Relaxed structures from a DFT study of an O vacancy near the interface of amorphous La2O3 on amorphous SiO2

They can include metastable forms and reference structures, such as a clean host or a free molecule. Learned potentials proposed many of the starting structures, and made any amorphous part.

A periodic cell (La36O123Si35), relaxed in r2SCAN:
194
Lattice="11 0 0 0 11 0 0 0 26.0342" pbc="T T T"
Si 1.353 3.892 0.071
La 4.888 10.446 0.057
O 5.711 8.097 0.253
O 0.933 8.2 0.339
La 1.328 0.859 0.468
O 7.396 10.835 0.56
O 9.963 0.427 0.799
La 8.708 2.984 0.758
O 2.727 3.343 0.82
O 0.111 3.294 0.924
La 10.317 6.451 0.908
O 3.003 10.434 1.093
La 2.801 7.038 1.389
O 6.086 3.259 1.517
O 8.767 4.989 2.168
La 7.246 8.977 2.436
O 5.372 10.555 2.423
O 0.889 6.111 2.595
O 9.532 8.319 2.587
O 8.592 2.035 2.822
La 6.452 5.303 2.778
O 1.296 0.915 2.917
O 4.094 5.729 2.919
La 10.049 0.025 3.272
La 2.716 3.816 3.306
La 6.351 1.524 3.405
O 2.717 8.299 3.402
La 3.132 10.619 3.478
O 6.409 7.472 3.986
O 4.052 2.188 4.074
La 9.651 3.921 4.184
La 0.211 7.594 4.24
O 7.907 10.289 4.306
O 6.957 4.006 4.534
O 0.999 3.652 4.852
O 0.338 9.859 4.949
O 10.106 1.661 4.995
La 4.037 7.15 4.958
O 3.587 4.926 5.598
O 10.028 5.763 5.632
O 6.257 1.364 5.764
La 1.22 1.478 5.776
La 7.49 8.519 6.025
O 2.978 10.726 6.023
O 1.825 7.366 6.104
La 5.322 3.47 6.172
La 8.458 1.04 6.421
La 1.439 5.107 6.741
O 5.33 8.182 6.809
La 1.319 9.399 7.132
O 7.431 10.297 7.518
La 4.919 10.612 7.511
O 8.735 3.124 7.577
O 9.143 8.009 7.64
O 1.54 2.781 7.694
O 10.623 0.289 7.759
La 8.854 5.662 7.804
O 6.21 4.966 8.073
O 5.017 2.03 8.253
O 10.928 5.226 8.605
O 3.044 9.601 8.645
O 2.908 5.372 8.85
La 4.847 6.723 8.995
La 10.592 2.712 9.126
La 9.22 9.823 9.144
La 7.026 2.959 9.263
La 3.183 2.93 9.365
O 8.861 1.357 10.05
O 8.528 4.572 10.125
La 1.195 6.037 10.439
O 0.257 8.716 10.539
O 1.135 3.664 10.714
O 2.522 1.191 10.848
La 2.61 9.789 10.863
O 3.214 7.32 11.083
O 6.065 6.592 11.179
O 4.149 3.797 11.52
O 8.498 9.817 11.48
O 6.547 2.464 11.582
La 6.432 8.856 11.805
La 8.006 5.345 12.124
La 8.524 1.156 12.249
Si 5.37 3.182 12.419
O 4.8 10.478 12.386
La 1.978 2.586 12.55
O 10.636 6.265 12.636
La 10.282 8.761 12.676
La 4.242 6.125 12.774
O 0.016 1.443 13.031
O 1.53 9.676 13.132
O 5.956 4.444 13.232
O 1.924 5.07 13.161
O 4.603 2.04 13.343
O 8.843 3.375 13.262
O 8.156 7.611 13.375
Si 4.734 0.433 13.665
Si 0.558 5.636 13.816
O 5.665 7.687 13.958
O 9.517 10.682 14.065
O 3.353 0.183 14.483
Si 10.612 0.785 14.473
O 6.112 0.281 14.561
Si 7.126 7.733 14.638
Si 2.058 10.196 14.551
Si 9.466 3.498 14.736
O 10.757 4.507 14.685
O 0.95 6.853 14.887
O 0.897 0.12 15.252
O 9.967 2.054 15.313
O 3.511 6.34 15.419
O 2.522 8.897 15.421
O 7.362 9.124 15.453
O 8.295 4.081 15.719
O 7.454 6.567 15.719
Si 2.221 7.353 15.752
Si 6.702 10.52 15.883
O 5.654 4.754 16.191
Si 7.251 5.122 16.384
Si 4.238 5.408 16.596
O 7.798 0.429 16.66
O 5.45 10.272 16.883
O 3.121 4.289 16.96
O 2.069 7.291 17.368
O 0.963 2.894 17.734
O 4.48 6.405 17.85
Si 8.276 1.155 18.018
O 7.598 5.163 17.981
O 9.885 1.334 18.115
O 7.556 2.595 18.185
Si 2.376 3.535 18.182
Si 3.328 7.42 18.401
Si 5.175 9.883 18.421
O 3.899 8.91 18.489
O 3.392 2.373 18.648
Si 10.748 2.548 18.758
O 9.754 3.824 18.931
Si 8.132 3.939 18.896
O 6.506 9.156 19.043
O 4.823 0.223 19.261
O 7.845 0.34 19.334
O 1.962 4.549 19.387
Si 3.757 1.298 19.796
O 2.878 6.945 19.852
Si 7.586 9.911 20
O 0.372 2.168 20.214
O 9.028 9.201 20.241
O 2.425 0.521 20.282
O 7.595 4.06 20.414
Si 2.515 5.535 20.541
O 4.399 2.154 21.019
Si 1.093 0.999 21.087
O 3.853 4.816 21.086
O 0.316 8.2 21.212
O 0.03 10.797 21.166
Si 10.242 9.404 21.324
O 6.812 10.135 21.395
O 1.491 5.931 21.744
Si 4.388 3.524 21.875
Si 7.441 3.808 21.995
O 2.849 8.099 22.25
Si 1.328 7.482 22.26
O 5.867 3.848 22.402
O 1.617 1.538 22.523
O 8.01 2.351 22.461
O 8.147 4.992 22.815
O 9.537 9.407 22.767
Si 6.291 10.089 22.89
O 4.739 9.689 23.097
O 3.473 3.333 23.2
Si 3.861 8.365 23.462
O 6.369 0.551 23.578
O 7.157 9.026 23.744
Si 2.436 2.181 23.773
O 4.899 7.185 23.817
O 0.813 7.762 23.764
Si 7.562 1.642 23.863
O 8.977 7.122 24.018
Si 8.738 8.698 23.951
Si 8.308 5.661 24.278
O 8.803 0.833 24.541
O 1.336 2.969 24.691
O 0.954 10.339 24.736
O 3.357 1.316 24.783
O 3.034 8.665 24.838
O 7.005 2.709 24.904
O 6.859 5.931 24.999
Si 1.327 8.824 24.952
O 9.226 4.887 25.305
Si 5.521 6.821 25.302
O 9.168 9.297 25.388
La 4.87 3.494 25.686
O 1.367 5.468 25.926
Si 8.832 10.832 25.867
O 4.537 5.773 26.03

A periodic cell (La36O123Si35, charge +2), relaxed in r2SCAN:
194
Lattice="11 0 0 0 11 0 0 0 26.0342" pbc="T T T"
La 4.925 10.45 0.014
Si 1.371 3.876 0.068
O 4.587 5.77 0.072
O 5.734 8.103 0.292
O 0.935 8.184 0.337
La 1.341 0.84 0.444
O 7.415 10.821 0.584
La 8.732 2.962 0.746
O 9.975 0.426 0.822
O 2.747 3.329 0.817
O 0.129 3.31 0.945
La 10.356 6.409 0.868
O 3.044 10.436 1.086
La 2.817 7.068 1.369
O 6.066 3.262 1.533
O 8.778 4.995 2.176
La 7.257 9.008 2.478
O 5.408 10.581 2.456
O 0.917 6.128 2.588
La 6.446 5.32 2.716
O 9.564 8.442 2.671
O 8.589 2.028 2.85
O 1.295 0.894 2.952
O 4.103 5.756 2.953
La 10.06 0.011 3.281
La 2.709 3.86 3.26
La 6.341 1.583 3.387
O 2.71 8.314 3.416
La 3.17 10.614 3.431
O 6.424 7.488 4.034
O 4.018 2.24 4.142
La 9.629 3.929 4.177
La 0.241 7.626 4.223
O 7.929 10.275 4.447
O 6.918 4.005 4.509
O 0.989 3.693 4.813
La 4.057 7.155 4.947
O 10.113 1.671 5.038
O 0.366 9.875 5.043
O 3.58 4.974 5.649
La 1.267 1.516 5.668
O 10.015 5.8 5.657
O 6.236 1.327 5.808
O 3.053 10.726 6.007
La 5.298 3.489 6.14
La 7.488 8.48 6.075
O 1.846 7.402 6.16
La 8.456 0.966 6.41
La 1.412 5.122 6.719
O 5.367 8.099 6.895
La 1.464 9.448 7.127
La 4.961 10.759 7.387
O 1.558 2.769 7.649
O 8.732 3.062 7.589
O 7.374 10.312 7.705
O 10.683 0.227 7.846
La 8.835 5.604 7.799
O 8.915 7.927 7.863
O 6.153 4.93 8.075
O 5.009 2.005 8.281
O 10.922 5.197 8.61
O 3.323 9.597 8.737
O 2.897 5.361 8.855
La 4.771 6.687 8.886
La 10.618 2.648 9.088
La 7.028 2.939 9.25
La 9.334 9.851 9.192
La 3.165 2.92 9.352
O 8.885 1.347 10.082
O 8.476 4.6 10.122
La 1.174 5.985 10.441
O 0.254 8.814 10.541
O 1.12 3.656 10.702
O 2.465 1.194 10.839
La 2.503 9.813 10.88
O 6.114 6.798 11.022
O 3.211 7.344 11.09
O 4.121 3.814 11.499
O 8.449 9.796 11.452
O 6.52 2.443 11.558
La 6.415 8.836 11.905
La 8.033 5.359 12.122
La 8.515 1.178 12.272
O 4.788 10.537 12.284
Si 5.357 3.201 12.381
La 1.954 2.595 12.558
O 10.588 6.28 12.627
La 10.257 8.775 12.721
La 4.186 6.138 12.768
O 0.007 1.431 13.017
O 5.956 4.502 13.131
O 1.892 5.11 13.101
O 1.494 9.653 13.137
O 8.839 3.396 13.245
O 4.606 2.072 13.335
O 8.12 7.658 13.383
Si 4.724 0.452 13.606
Si 0.534 5.657 13.801
O 5.661 7.719 13.94
O 9.511 10.678 14.056
O 3.337 0.18 14.401
O 6.1 0.223 14.489
Si 10.609 0.785 14.47
Si 2.05 10.19 14.544
Si 9.457 3.509 14.73
O 10.758 4.509 14.658
Si 7.111 7.739 14.676
O 0.938 6.876 14.856
O 0.896 0.122 15.241
O 9.953 2.057 15.286
O 3.493 6.328 15.382
O 2.536 8.895 15.399
O 7.343 9.132 15.471
O 8.282 4.087 15.7
O 7.437 6.556 15.714
Si 2.215 7.354 15.74
Si 6.673 10.537 15.877
O 5.636 4.748 16.153
Si 7.229 5.109 16.39
O 7.764 0.465 16.629
Si 4.219 5.396 16.577
O 3.101 4.282 16.935
O 5.417 10.3 16.864
O 2.062 7.286 17.348
O 0.942 2.904 17.724
O 4.47 6.406 17.814
Si 8.254 1.161 18.009
O 7.569 5.154 17.979
O 9.864 1.347 18.087
O 7.528 2.596 18.191
Si 2.363 3.529 18.171
Si 3.324 7.42 18.386
Si 5.161 9.891 18.41
O 3.89 8.911 18.457
O 3.381 2.365 18.628
Si 10.729 2.552 18.749
O 9.73 3.826 18.928
Si 8.11 3.935 18.907
O 6.497 9.158 19.015
O 4.812 0.223 19.257
O 7.84 0.324 19.315
O 1.971 4.548 19.377
Si 3.743 1.3 19.786
O 2.885 6.944 19.838
Si 7.58 9.896 19.986
O 0.356 2.167 20.201
O 9.023 9.191 20.24
O 2.412 0.523 20.274
O 7.576 4.059 20.427
Si 2.52 5.534 20.531
O 4.383 2.159 21.01
Si 1.078 1 21.075
O 3.859 4.823 21.089
O 0.337 8.21 21.206
O 0.011 10.802 21.163
Si 10.243 9.398 21.315
O 6.801 10.108 21.385
O 1.494 5.929 21.732
Si 4.381 3.524 21.872
Si 7.43 3.806 22.007
Si 1.341 7.478 22.249
O 2.874 8.074 22.264
O 5.857 3.829 22.427
O 1.604 1.536 22.517
O 8.012 2.355 22.482
O 8.127 4.997 22.831
O 9.553 9.382 22.768
Si 6.313 10.057 22.89
O 4.763 9.662 23.145
O 3.463 3.333 23.201
Si 3.877 8.335 23.482
O 6.402 0.515 23.593
O 7.179 8.991 23.745
Si 2.432 2.169 23.759
O 0.823 7.754 23.758
Si 7.575 1.628 23.872
O 4.909 7.157 23.866
Si 8.763 8.679 23.958
O 9.013 7.104 24.071
Si 8.322 5.647 24.293
O 8.824 0.845 24.57
O 1.336 2.944 24.703
O 0.966 10.327 24.75
O 3.36 1.306 24.771
O 7.003 2.678 24.932
O 3.041 8.643 24.856
Si 1.333 8.807 24.944
O 6.89 5.926 25.051
O 9.242 4.848 25.307
Si 5.552 6.819 25.344
O 9.187 9.295 25.394
La 4.877 3.499 25.638
O 1.397 5.456 25.926
Si 8.85 10.823 25.879

A periodic cell (La36O123Si35, charge -1, net moment 1 μB), relaxed in r2SCAN:
194
Lattice="11 0 0 0 11 0 0 0 26.0342" pbc="T T T"
Si 1.347 3.895 0.068
La 4.882 10.424 0.111
O 5.684 8.078 0.269
O 0.925 8.198 0.356
La 1.311 0.868 0.469
O 7.38 10.816 0.584
O 9.948 0.419 0.81
La 8.701 2.989 0.802
O 2.708 3.33 0.825
O 0.099 3.285 0.896
La 10.308 6.445 0.976
O 2.984 10.455 1.104
La 2.8 7.027 1.415
O 6.091 3.231 1.518
O 8.758 4.952 2.23
La 7.228 8.954 2.515
O 5.354 10.529 2.458
O 0.89 6.135 2.645
O 9.508 8.268 2.584
O 8.564 2.003 2.842
La 6.421 5.279 2.792
O 1.263 0.948 2.888
O 4.069 5.676 2.913
La 10.049 0.017 3.287
La 2.638 3.788 3.337
La 6.325 1.506 3.422
O 2.809 8.298 3.384
La 3.061 10.614 3.513
O 6.417 7.419 4.019
O 4.041 2.192 4.077
La 9.533 3.873 4.328
La 0.12 7.563 4.311
O 7.927 10.211 4.382
O 6.895 3.954 4.529
O 0.925 3.627 4.899
O 0.419 9.851 4.876
O 10.053 1.593 5.021
La 4.03 7.126 4.965
O 3.549 4.882 5.583
O 9.946 5.777 5.655
O 6.256 1.315 5.771
La 1.164 1.437 5.871
O 2.959 10.745 6.019
O 1.818 7.334 6.074
La 7.527 8.465 6.124
La 5.261 3.409 6.165
La 8.45 0.972 6.489
La 1.443 5.089 6.753
O 5.283 8.16 6.805
La 1.211 9.321 7.155
O 9.578 8.223 7.385
O 8.754 3.157 7.481
La 4.841 10.582 7.472
O 7.399 10.228 7.594
O 10.694 0.327 7.693
O 1.543 2.802 7.731
La 8.912 5.778 7.899
O 6.106 4.862 8.082
O 4.974 1.952 8.243
O 10.953 5.26 8.614
O 3 9.572 8.617
O 2.906 5.366 8.846
La 4.871 6.705 8.954
La 10.563 2.766 9.134
La 7.025 2.939 9.182
La 9.3 9.771 9.172
La 3.201 2.943 9.38
O 8.852 1.343 9.964
O 8.605 4.436 10.065
La 1.21 6.021 10.47
O 0.31 8.963 10.464
O 1.144 3.671 10.729
La 2.596 9.792 10.849
O 2.568 1.205 10.873
O 3.163 7.325 11.114
O 5.992 6.54 11.159
O 6.532 2.488 11.513
O 4.132 3.814 11.541
O 8.464 9.933 11.475
La 6.481 8.783 11.696
La 8.059 5.406 11.995
La 8.519 1.198 12.191
O 4.912 10.496 12.325
Si 5.389 3.207 12.398
La 2.006 2.583 12.566
La 10.237 8.761 12.594
O 10.694 6.283 12.663
La 4.251 6.128 12.775
O 0.008 1.457 12.975
O 1.511 9.623 13.118
O 8.862 3.436 13.22
O 5.986 4.46 13.211
O 1.951 5.05 13.217
O 4.65 2.045 13.327
O 8.164 7.62 13.379
Si 4.775 0.43 13.609
Si 0.587 5.641 13.852
O 5.672 7.745 13.917
O 9.517 10.688 14.029
O 3.362 0.161 14.375
Si 10.607 0.797 14.415
Si 2.055 10.194 14.505
O 6.11 0.285 14.569
Si 7.121 7.75 14.62
Si 9.461 3.523 14.701
O 10.76 4.524 14.711
O 0.976 6.845 14.936
O 0.916 0.162 15.189
O 9.952 2.064 15.26
O 3.548 6.386 15.446
O 2.518 8.932 15.435
O 7.369 9.127 15.462
O 8.289 4.086 15.702
O 7.413 6.579 15.712
Si 2.242 7.385 15.769
Si 6.7 10.52 15.879
O 5.65 4.748 16.209
Si 7.25 5.128 16.368
Si 4.248 5.428 16.609
O 7.787 0.428 16.674
O 5.447 10.263 16.882
O 3.114 4.321 16.963
O 2.092 7.323 17.387
O 0.974 2.899 17.733
O 4.492 6.406 17.882
Si 8.278 1.164 18.016
O 7.609 5.171 17.969
O 9.89 1.345 18.098
O 7.561 2.605 18.185
Si 2.379 3.554 18.181
Si 3.344 7.431 18.424
Si 5.189 9.895 18.425
O 3.921 8.917 18.529
O 3.405 2.397 18.643
Si 10.753 2.554 18.746
O 9.765 3.834 18.916
Si 8.142 3.951 18.888
O 6.524 9.181 19.05
O 4.835 0.245 19.25
O 7.866 0.364 19.35
O 1.958 4.557 19.394
Si 3.767 1.317 19.787
O 2.876 6.953 19.869
Si 7.594 9.937 20.015
O 0.367 2.167 20.206
O 2.433 0.539 20.268
O 9.032 9.218 20.256
O 7.625 4.066 20.416
Si 2.512 5.541 20.55
O 4.409 2.167 21.012
Si 1.101 1.008 21.081
O 3.853 4.823 21.088
O 0.304 8.197 21.231
O 0.05 10.797 21.168
Si 10.244 9.414 21.341
O 6.81 10.161 21.403
O 1.488 5.931 21.753
Si 4.401 3.534 21.874
Si 7.459 3.806 21.997
Si 1.319 7.481 22.278
O 2.836 8.106 22.26
O 5.881 3.863 22.382
O 1.625 1.555 22.512
O 8.009 2.341 22.464
O 8.17 4.975 22.831
O 9.534 9.434 22.78
Si 6.28 10.106 22.899
O 4.729 9.694 23.087
O 3.49 3.336 23.197
Si 3.851 8.377 23.471
O 6.351 0.567 23.586
O 7.149 9.041 23.745
Si 2.44 2.193 23.771
O 4.884 7.193 23.821
O 0.808 7.752 23.781
Si 7.555 1.646 23.876
O 8.966 7.131 23.976
Si 8.73 8.707 23.954
Si 8.31 5.672 24.287
O 8.781 0.82 24.555
O 1.342 2.999 24.671
O 0.936 10.331 24.736
O 3.348 1.322 24.78
O 3.025 8.675 24.846
O 7.008 2.728 24.906
O 6.854 5.95 24.984
Si 1.315 8.821 24.971
O 9.214 4.92 25.339
Si 5.506 6.813 25.304
O 9.153 9.29 25.396
La 4.856 3.468 25.712
Si 8.812 10.822 25.887
O 1.361 5.474 25.953
O 4.53 5.749 26.017

A periodic cell (La36O123Si35, net moment 2 μB), relaxed in r2SCAN:
194
Lattice="11 0 0 0 11 0 0 0 26.0342" pbc="T T T"
O 4.556 5.763 0.021
Si 1.356 3.888 0.072
La 4.876 10.443 0.07
O 5.713 8.095 0.267
O 0.93 8.188 0.356
La 1.314 0.861 0.469
O 7.385 10.833 0.572
O 9.952 0.42 0.816
La 8.707 2.98 0.78
O 2.724 3.334 0.826
O 0.11 3.288 0.915
La 10.318 6.434 0.941
O 2.991 10.444 1.103
La 2.8 7.021 1.404
O 6.089 3.235 1.52
O 8.762 4.97 2.206
La 7.235 8.964 2.435
O 5.363 10.539 2.441
O 0.895 6.111 2.619
O 9.523 8.312 2.612
O 8.584 2.017 2.84
La 6.43 5.282 2.77
O 1.283 0.931 2.921
O 4.077 5.694 2.934
La 10.045 0.014 3.288
La 2.675 3.786 3.32
La 6.349 1.502 3.422
O 2.74 8.288 3.409
La 3.099 10.609 3.488
O 6.4 7.456 3.98
O 4.062 2.197 4.096
La 9.584 3.894 4.264
La 0.194 7.583 4.269
O 7.895 10.27 4.332
O 6.925 3.977 4.532
O 0.96 3.619 4.875
O 0.388 9.853 4.934
O 10.065 1.616 5.03
La 4.035 7.122 4.962
O 3.562 4.9 5.609
O 10.026 5.758 5.66
O 6.245 1.318 5.798
La 1.179 1.452 5.822
La 7.488 8.522 6.014
O 2.992 10.727 6.029
O 1.833 7.351 6.115
La 5.295 3.445 6.16
La 8.456 1.003 6.492
La 1.415 5.091 6.741
O 5.33 8.137 6.829
La 1.341 9.373 7.154
O 8.736 3.149 7.514
O 9.209 8.055 7.521
La 4.904 10.645 7.47
O 7.385 10.263 7.597
O 10.663 0.224 7.721
O 1.502 2.783 7.723
La 8.861 5.719 7.86
O 6.192 4.96 8.087
O 4.976 2.001 8.253
O 10.932 5.25 8.617
O 3.111 9.581 8.653
O 2.9 5.37 8.853
La 4.798 6.729 8.966
La 10.55 2.781 9.164
La 7.012 2.961 9.218
La 9.283 9.782 9.158
La 3.162 2.935 9.377
O 8.833 1.351 9.972
O 8.598 4.444 10.101
La 1.189 6.034 10.463
O 0.309 8.907 10.462
O 1.132 3.684 10.734
O 2.53 1.206 10.872
La 2.572 9.803 10.871
O 6.014 6.582 11.136
O 3.187 7.332 11.079
O 6.521 2.464 11.529
O 4.13 3.81 11.524
O 8.467 9.922 11.466
La 6.469 8.8 11.755
La 8.054 5.401 12.037
La 8.514 1.196 12.205
O 4.868 10.501 12.315
Si 5.375 3.199 12.395
La 1.99 2.597 12.578
La 10.233 8.769 12.614
O 10.67 6.289 12.653
La 4.247 6.129 12.769
O 0.01 1.449 12.982
O 1.502 9.62 13.122
O 8.854 3.425 13.225
O 5.975 4.463 13.191
O 1.943 5.078 13.18
O 4.626 2.048 13.328
O 8.153 7.636 13.38
Si 4.754 0.432 13.609
Si 0.578 5.649 13.837
O 5.67 7.736 13.921
O 9.511 10.686 14.026
O 3.347 0.162 14.381
Si 10.605 0.791 14.424
O 6.103 0.269 14.546
Si 2.048 10.185 14.516
Si 7.118 7.751 14.636
Si 9.463 3.518 14.705
O 10.77 4.51 14.684
O 0.967 6.847 14.923
O 0.904 0.144 15.199
O 9.953 2.06 15.262
O 3.537 6.367 15.431
O 2.521 8.917 15.426
O 7.358 9.131 15.466
O 8.296 4.091 15.701
O 7.422 6.574 15.709
Si 2.238 7.371 15.765
Si 6.691 10.529 15.879
O 5.652 4.748 16.194
Si 7.25 5.125 16.373
Si 4.246 5.417 16.603
O 7.781 0.443 16.659
O 5.438 10.28 16.879
O 3.117 4.306 16.957
O 2.089 7.308 17.381
O 0.969 2.901 17.733
O 4.491 6.403 17.867
Si 8.274 1.166 18.013
O 7.605 5.169 17.97
O 9.885 1.348 18.094
O 7.555 2.605 18.187
Si 2.379 3.546 18.181
Si 3.344 7.425 18.417
Si 5.183 9.894 18.422
O 3.916 8.913 18.509
O 3.4 2.387 18.645
Si 10.749 2.554 18.749
O 9.758 3.832 18.924
Si 8.137 3.949 18.893
O 6.52 9.175 19.038
O 4.83 0.237 19.258
O 7.861 0.353 19.339
O 1.966 4.556 19.391
Si 3.763 1.31 19.792
O 2.886 6.95 19.866
Si 7.592 9.927 20.005
O 0.367 2.167 20.207
O 2.429 0.533 20.275
O 9.03 9.212 20.256
O 7.61 4.069 20.417
Si 2.516 5.539 20.548
O 4.404 2.161 21.018
Si 1.097 1.006 21.082
O 3.852 4.819 21.098
O 0.315 8.202 21.227
O 0.039 10.8 21.172
Si 10.245 9.411 21.337
O 6.806 10.147 21.396
O 1.49 5.932 21.75
Si 4.397 3.528 21.879
Si 7.452 3.809 21.997
Si 1.327 7.481 22.272
O 2.848 8.099 22.264
O 5.877 3.855 22.397
O 1.622 1.547 22.518
O 8.012 2.348 22.465
O 8.161 4.984 22.828
O 9.544 9.418 22.782
Si 6.292 10.09 22.895
O 4.741 9.685 23.111
O 3.49 3.328 23.208
Si 3.859 8.365 23.477
O 6.371 0.55 23.588
O 7.159 9.02 23.739
Si 2.441 2.181 23.773
O 4.89 7.18 23.837
O 0.815 7.753 23.779
Si 7.564 1.643 23.87
O 8.984 7.123 24.015
Si 8.74 8.698 23.956
Si 8.316 5.663 24.288
O 8.801 0.833 24.554
O 1.343 2.976 24.687
O 3.352 1.309 24.785
O 0.943 10.328 24.751
O 7.009 2.715 24.909
O 3.032 8.667 24.853
O 6.866 5.94 25.002
Si 1.322 8.816 24.968
O 9.225 4.894 25.328
Si 5.525 6.818 25.316
O 9.154 9.293 25.4
La 4.87 3.482 25.692
O 1.371 5.466 25.942
Si 8.822 10.829 25.879

A periodic cell (La36O123Si35, charge -1, net moment 3 μB), relaxed in r2SCAN:
194
Lattice="11 0 0 0 11 0 0 0 26.0342" pbc="T T T"
Si 1.35 3.915 0.054
O 4.599 5.682 0.077
La 4.871 10.47 0.114
O 5.746 8.014 0.367
O 0.93 8.183 0.361
La 1.376 0.872 0.491
O 7.446 10.798 0.636
O 10.001 0.433 0.798
La 8.717 3.01 0.79
O 2.696 3.339 0.818
O 0.108 3.345 0.922
La 10.351 6.425 0.95
O 2.961 10.329 1.134
La 2.844 7.06 1.386
O 6.266 3.356 1.528
O 8.802 4.995 2.237
La 7.244 8.954 2.451
O 5.375 10.438 2.536
O 0.953 6.104 2.62
O 9.568 8.318 2.614
La 6.443 5.338 2.744
O 8.57 1.993 2.848
O 1.31 0.956 2.945
O 4.085 5.725 2.956
La 10.052 0.015 3.266
La 6.28 1.551 3.265
La 2.626 3.853 3.28
O 2.711 8.279 3.433
La 3.11 10.578 3.487
O 6.416 7.47 4.037
O 4.082 2.334 4.104
La 0.227 7.597 4.249
La 9.54 3.906 4.284
O 7.983 10.216 4.4
O 6.941 4.01 4.528
O 0.947 3.655 4.866
O 0.418 9.871 4.927
O 10.084 1.62 5.011
La 4.044 7.137 4.974
O 3.556 4.949 5.645
O 6.196 1.281 5.712
O 10.012 5.78 5.673
La 1.195 1.475 5.762
La 7.506 8.502 6.024
O 3.001 10.746 6.021
La 5.271 3.421 6.077
O 1.829 7.377 6.141
La 8.393 0.993 6.378
La 1.411 5.111 6.732
O 5.329 8.142 6.862
La 1.326 9.408 7.143
La 4.904 10.649 7.445
O 8.723 3.135 7.488
O 9.227 8.07 7.557
O 7.392 10.289 7.59
O 10.654 0.266 7.741
O 1.528 2.784 7.691
La 8.864 5.73 7.861
O 6.206 4.988 8.102
O 4.99 2.008 8.221
O 10.929 5.232 8.61
O 3.098 9.609 8.647
O 2.895 5.36 8.868
La 4.803 6.722 8.938
La 10.552 2.732 9.088
La 9.271 9.833 9.143
La 7.013 2.973 9.182
La 3.169 2.93 9.347
O 8.845 1.362 9.987
O 8.586 4.458 10.091
La 1.18 5.997 10.453
O 0.297 8.949 10.47
O 1.124 3.655 10.708
O 2.545 1.199 10.858
La 2.564 9.795 10.858
O 6.006 6.586 11.137
O 3.164 7.33 11.09
O 6.511 2.466 11.509
O 4.118 3.808 11.517
O 8.447 9.937 11.468
La 6.464 8.801 11.75
La 8.047 5.404 12.017
La 8.51 1.211 12.196
O 4.859 10.492 12.327
Si 5.368 3.197 12.38
La 1.985 2.586 12.547
La 10.223 8.775 12.591
O 10.662 6.288 12.654
La 4.237 6.127 12.752
O 0.006 1.447 12.986
O 1.492 9.624 13.124
O 8.847 3.435 13.23
O 5.967 4.458 13.183
O 1.928 5.065 13.18
O 4.625 2.045 13.32
O 8.147 7.637 13.384
Si 4.742 0.432 13.612
Si 0.568 5.648 13.836
O 5.66 7.728 13.926
O 9.499 10.688 14.03
O 3.333 0.171 14.385
Si 10.594 0.791 14.425
Si 2.036 10.19 14.516
O 6.08 0.269 14.563
Si 7.11 7.747 14.633
Si 9.455 3.523 14.708
O 10.753 4.524 14.699
O 0.964 6.847 14.92
O 0.89 0.141 15.207
O 9.946 2.064 15.263
O 3.53 6.37 15.429
O 2.515 8.922 15.428
O 7.343 9.126 15.471
O 8.286 4.084 15.712
O 7.419 6.572 15.713
Si 2.233 7.375 15.762
Si 6.675 10.521 15.886
O 5.642 4.748 16.188
Si 7.24 5.123 16.374
Si 4.238 5.421 16.599
O 7.765 0.435 16.666
O 5.429 10.267 16.894
O 3.112 4.311 16.959
O 2.084 7.311 17.379
O 0.963 2.908 17.713
O 4.487 6.407 17.862
Si 8.263 1.157 18.017
O 7.58 5.162 17.974
O 9.874 1.348 18.076
O 7.54 2.594 18.197
Si 2.372 3.544 18.178
Si 3.336 7.42 18.42
Si 5.176 9.889 18.438
O 3.908 8.908 18.526
O 3.389 2.377 18.631
Si 10.738 2.559 18.721
O 9.748 3.838 18.888
Si 8.125 3.943 18.893
O 6.512 9.172 19.058
O 4.819 0.234 19.266
O 7.868 0.341 19.345
O 1.962 4.544 19.395
Si 3.748 1.311 19.791
O 2.876 6.937 19.863
Si 7.592 9.919 20.024
O 0.349 2.175 20.178
O 2.41 0.537 20.267
O 9.029 9.194 20.261
O 7.627 4.057 20.423
Si 2.506 5.53 20.558
O 4.388 2.166 21.01
Si 1.072 1.018 21.065
O 3.841 4.816 21.112
O 0.017 10.811 21.145
O 0.341 8.221 21.232
Si 10.249 9.41 21.34
O 6.815 10.146 21.416
O 1.467 5.928 21.745
Si 4.391 3.522 21.892
Si 7.459 3.785 22.005
Si 1.335 7.478 22.287
O 2.876 8.042 22.291
O 5.88 3.837 22.38
O 1.574 1.585 22.491
O 8.015 2.317 22.455
O 8.172 4.955 22.834
O 9.548 9.431 22.781
Si 6.291 10.087 22.917
O 4.748 9.653 23.11
O 3.485 3.31 23.213
Si 3.875 8.335 23.515
O 6.355 0.556 23.596
Si 2.4 2.187 23.761
O 0.806 7.767 23.78
O 7.173 9.036 23.765
Si 7.576 1.625 23.876
O 4.902 7.165 23.914
O 8.992 7.122 23.953
Si 8.754 8.697 23.959
Si 8.339 5.664 24.283
O 8.794 0.782 24.548
O 3.271 1.265 24.748
O 1.315 3.003 24.67
O 0.937 10.335 24.766
O 7.064 2.724 24.9
O 3.019 8.657 24.862
O 6.913 5.949 25.016
Si 1.318 8.824 24.98
O 9.272 4.914 25.317
Si 5.549 6.759 25.385
O 9.186 9.271 25.406
La 4.88 3.31 25.762
O 1.393 5.493 25.922
Si 8.858 10.811 25.897
